Formula	Case	Theory	Remark	Result
isolated neutral Zn–W atom pair	lowest electronic state found, head-on collision, by centre-of-mass energy	scalar-relativistic CCSD(T)	not checked against measurements	r_min(E = 300 eV) 0.871 Å
an isolated pair of neutral Rh and Ir atoms	lowest electronic state found, head-on collision, by centre-of-mass energy	scalar-relativistic LDA	not checked against measurements; lacks spin-orbit coupling, which matters here	r_min(E = 1 eV) 1.690 Å; r_min(E = 3 eV) 1.649 Å; r_min(E = 10 eV) 1.545 Å; r_min(E = 30 eV) 1.387 Å; r_min(E = 100 eV) 1.170 Å
isolated neutral Xe–Au atom pair	lowest electronic state found, head-on collision, by centre-of-mass energy	scalar-relativistic ωB97M-V	not checked against measurements	r_min(E = 1 eV) 2.343 Å; r_min(E = 3 eV) 2.111 Å; r_min(E = 10 eV) 1.839 Å; r_min(E = 30 eV) 1.578 Å; r_min(E = 100 eV) 1.290 Å; r_min(E = 300 eV) 1.039 Å
isolated neutral Si–Co atom pair	lowest electronic state found, head-on collision, by centre-of-mass energy	scalar-relativistic MP2	not checked against measurements	r_min(E = 100 eV) 0.875 Å; r_min(E = 300 eV) 0.671 Å; r_min(E = 1000 eV) 0.4535 Å; r_min(E = 3000 eV) 0.3005 Å
isolated neutral Mo–Hg atom pair	lowest electronic state found, head-on collision, by centre-of-mass energy	scalar-relativistic Hartree-Fock	not checked against measurements	r_min(E = 1 eV) 2.526 Å; r_min(E = 3 eV) 2.228 Å; r_min(E = 10 eV) 1.893 Å; r_min(E = 30 eV) 1.578 Å; r_min(E = 100 eV) 1.241 Å; r_min(E = 300 eV) 0.982 Å
isolated neutral N–Co atom pair	lowest electronic state found, head-on collision, by centre-of-mass energy	scalar-relativistic CCSD(T)	not checked against measurements	r_min(E = 1 eV) 1.247 Å; r_min(E = 3 eV) 1.188 Å; r_min(E = 10 eV) 1.065 Å; r_min(E = 30 eV) 0.901 Å; r_min(E = 100 eV) 0.702 Å; r_min(E = 300 eV) 0.537 Å
isolated neutral Ti–W atom pair	lowest electronic state found, head-on collision, by centre-of-mass energy	scalar-relativistic LDA	not checked against measurements; lacks spin-orbit coupling, which matters here	r_min(E = 1 eV) 1.524 Å; r_min(E = 3 eV) 1.484 Å; r_min(E = 10 eV) 1.385 Å; r_min(E = 30 eV) 1.242 Å; r_min(E = 100 eV) 1.034 Å
isolated neutral H–Rb atom pair	lowest electronic state found, head-on collision, by centre-of-mass energy	scalar-relativistic ωB97M-V	not checked against measurements	r_min(E = 1 eV) 1.502 Å; r_min(E = 3 eV) 1.341 Å; r_min(E = 10 eV) 1.050 Å; r_min(E = 30 eV) 0.763 Å; r_min(E = 100 eV) 0.506 Å; r_min(E = 300 eV) 0.3132 Å
isolated neutral Sr–Os atom pair	lowest electronic state found, head-on collision, by centre-of-mass energy	scalar-relativistic PBE0	not checked against measurements	r_min(E = 300 eV) 0.942 Å; r_min(E = 1000 eV) 0.702 Å; r_min(E = 3000 eV) 0.516 Å
an isolated pair of neutral Ti and Hg atoms	lowest electronic state found, head-on collision, by centre-of-mass energy	scalar-relativistic PBE0	not checked against measurements	r_min(E = 1000 eV) 0.645 Å; r_min(E = 3000 eV) 0.4593 Å
isolated neutral Pt–Bi atom pair	lowest electronic state found, head-on collision, by centre-of-mass energy	scalar-relativistic PBE0	not checked against measurements; lacks spin-orbit coupling, which matters here	r_min(E = 1 eV) 1.984 Å; r_min(E = 3 eV) 1.914 Å; r_min(E = 10 eV) 1.769 Å; r_min(E = 30 eV) 1.575 Å; r_min(E = 100 eV) 1.315 Å
an isolated pair of neutral Rb and Sb atoms	lowest electronic state found, head-on collision, by centre-of-mass energy	scalar-relativistic MP2	not checked against measurements	r_min(E = 1000 eV) 0.692 Å; r_min(E = 3000 eV) 0.4853 Å
an isolated pair of neutral Al and Ar atoms	lowest electronic state found, head-on collision, by centre-of-mass energy	scalar-relativistic CCSD(T)	not checked against measurements	r_min(E = 1000 eV) 0.4202 Å
isolated neutral Sn–Re atom pair	lowest electronic state found, head-on collision, by centre-of-mass energy	scalar-relativistic LDA	not checked against measurements	r_min(E = 300 eV) 0.987 Å; r_min(E = 1000 eV) 0.743 Å; r_min(E = 3000 eV) 0.548 Å
isolated neutral Xe–Pb atom pair	lowest electronic state found, head-on collision, by centre-of-mass energy	scalar-relativistic Hartree-Fock	not checked against measurements; lacks spin-orbit coupling, which matters here	r_min(E = 1 eV) 2.765 Å; r_min(E = 3 eV) 2.424 Å; r_min(E = 10 eV) 2.044 Å; r_min(E = 30 eV) 1.701 Å; r_min(E = 100 eV) 1.348 Å
an isolated pair of neutral S and Pd atoms	lowest electronic state found, head-on collision, by centre-of-mass energy	scalar-relativistic PBE0	not checked against measurements	r_min(E = 1000 eV) 0.551 Å; r_min(E = 3000 eV) 0.3769 Å
an isolated pair of neutral O and La atoms	lowest electronic state found, head-on collision, by centre-of-mass energy	scalar-relativistic LDA	not checked against measurements	r_min(E = 1 eV) 1.306 Å; r_min(E = 3 eV) 1.279 Å; r_min(E = 10 eV) 1.207 Å; r_min(E = 30 eV) 1.087 Å; r_min(E = 100 eV) 0.902 Å; r_min(E = 300 eV) 0.695 Å
an isolated pair of neutral Sr and Te atoms	lowest electronic state found, head-on collision, by centre-of-mass energy	scalar-relativistic PBE0	not checked against measurements	r_min(E = 1000 eV) 0.699 Å; r_min(E = 3000 eV) 0.4914 Å
isolated neutral Ca–Kr atom pair	lowest electronic state found, head-on collision, by centre-of-mass energy	scalar-relativistic MP2	not checked against measurements	r_min(E = 1 eV) 2.523 Å; r_min(E = 3 eV) 2.149 Å; r_min(E = 10 eV) 1.784 Å; r_min(E = 30 eV) 1.449 Å; r_min(E = 300 eV) 0.808 Å; r_min(E = 1000 eV) 0.546 Å
isolated neutral Hf–Au atom pair	lowest electronic state found, head-on collision, by centre-of-mass energy	scalar-relativistic CCSD(T)	not checked against measurements; lacks spin-orbit coupling, which matters here	r_min(E = 1 eV) 1.950 Å; r_min(E = 3 eV) 1.870 Å; r_min(E = 10 eV) 1.704 Å; r_min(E = 100 eV) 1.230 Å
isolated neutral Mg–Ca atom pair	lowest electronic state found, head-on collision, by centre-of-mass energy	scalar-relativistic PBE0	not checked against measurements	r_min(E = 1000 eV) 0.4175 Å; r_min(E = 3000 eV) 0.2554 Å
an isolated pair of neutral Ge and Xe atoms	lowest electronic state found, head-on collision, by centre-of-mass energy	scalar-relativistic LDA	not checked against measurements	r_min(E = 1000 eV) 0.663 Å; r_min(E = 3000 eV) 0.4688 Å
isolated neutral Mg–Hf atom pair	lowest electronic state found, head-on collision, by centre-of-mass energy	scalar-relativistic MP2	not checked against measurements; lacks spin-orbit coupling, which matters here	r_min(E = 3 eV) 2.067 Å; r_min(E = 10 eV) 1.637 Å; r_min(E = 30 eV) 1.322 Å; r_min(E = 100 eV) 1.015 Å
isolated neutral Cl–Ta atom pair	lowest electronic state found, head-on collision, by centre-of-mass energy	scalar-relativistic r2SCAN	not checked against measurements; lacks spin-orbit coupling, which matters here	r_min(E = 1 eV) 1.703 Å; r_min(E = 3 eV) 1.647 Å; r_min(E = 10 eV) 1.514 Å; r_min(E = 30 eV) 1.321 Å; r_min(E = 100 eV) 1.059 Å